Simulation summary

| compound | space group | functional | electronic density of states at the Fermi level N(E_F) [per eV per atom] |
|---|---|---|---|
| Ti2V4Au3C3 | C2/c | r2SCAN | 0.61 |
| Ba10SrCa6 | C2/m | r2SCAN | 0.98 |